DFT results

According to hybrid DFT (HSE06), an isolated sheet of Ge2SbBiSe5 (bilayer, parallel stacking, Se over Sb) has a calculated energy band gap of 0.76 eV.

At the DFT (PBE) level, CoNiGeSi in P21/m (1 + 1 superlattice) shows a ΔHf of -0.39 eV/atom.

According to DFT (PBE), ordered Rb0.5K0.5Cl in P4/mmm (superlattice with a 1 + 1 repeat) has a Voigt–Reuss–Hill shear modulus of 8.40 GPa, a Young's modulus E in the Hill approximation of 21.84 GPa, a Poisson's ratio (Hill) of 0.300, a longitudinal sound velocity vl (polycrystalline) of 3.289 km s⁻¹, a S-wave velocity of the polycrystalline material of 1.757 km s⁻¹ and a ΘD (elastic) of 188.4 K. Experimentally, Rb0.5K0.5Cl (alloy, rock salt, Fm-3m) has a shear modulus of 8.34 GPa (300 K, Hill average from single-crystal constants, resonance), a Poisson's ratio of 0.288 (300 K, Hill average from single-crystal constants, resonance), a longitudinal speed of sound of 3.393 km/s (300 K, Hill average from single-crystal constants, resonance), a transverse speed of sound of 1.851 km/s (300 K, Hill average from single-crystal constants, resonance) and a Debye temperature of 191 K (300 K, from elastic constants, Hill average from single-crystal constants, resonance).

According to rev-vdW-DF2, a sheet of PbBi2Te4 (two layers, parallel, Te over Te) has a lattice parameter along the a axis of 4.437 Å, a mean nearest-neighbor separation of 3.141 Å, a vertical height h between the lowest and highest atoms of 26.68 Å and a center-to-center interlayer distance of 15.28 Å.

According to AM05, BaSrTaSnO6 in P4mm (superlattice with a 1 + 1 repeat) has a calculated energy band gap of 0.00 eV.

At the r2SCAN+rVV10 level, an isolated sheet of CoO2 shows a net spin moment of 0.33 μB/atom.

According to PBE+D3(BJ), an isolated sheet of ZrSeTe has a lattice parameter along the a axis of 3.830 Å, a mean nearest-neighbor separation of 2.755 Å and a vertical height h between the lowest and highest atoms of 3.407 Å.

At the DFT-LDA level, Nb2Mo4IrPt in Pm shows a calculated energy band gap of 0.00 eV.

At the DFT (r2SCAN) level, Ga3AlP2As2 in Cm shows a density ρ of 4.318 g cm⁻³, a mean nearest-neighbor separation of 2.389 Å, a lattice parameter along the a axis of 14.60 Å, a unit cell dimension b of 3.924 Å, a unit-cell edge length c of 6.789 Å and a β (conventional cell) of 117.7 °.

At the DFT (r2SCAN) level, SrCaN in P2/c (superlattice with a 2 + 2 repeat) shows a density ρ of 2.898 g cm⁻³, a mean nearest-neighbor separation of 2.470 Å, a lattice parameter along the a axis of 7.091 Å, a unit cell dimension b of 7.461 Å, a unit-cell edge length c of 6.432 Å and a β (conventional cell) of 107.4 °.

According to vdW-DF, SnGeSi4 in I-4m2 (superlattice with a 1 + 1 repeat) has a longitudinal sound velocity vl (polycrystalline) of 6.004 km s⁻¹, a S-wave velocity of the polycrystalline material of 3.700 km s⁻¹ and a ΘD (elastic) of 418.4 K.

At the DFT (PBEsol) level, Ag2AlGaTe4 in P3m1 (superlattice with a 2 + 2 repeat) shows a volume per atom of 30.3 Å³/atom.